tetragonal Pd4CuAl3 (P4/mmm, tetragonal) was studied in WC, where its D(E) averaged from about 0.2 eV below to about 0.2 eV above E_F equals 0.358 states/eV per atom.